With WC, we obtain for AgCu7 (Fm-3m) a volume of 12.1 Å³ per atom.
Calculations on Sr₂Ca₂AsBiO (I4mm, no. 107) (under biaxial strain of -3% in the (110) plane) with r²SCAN yield a volume of 25.6 Å³ per atom.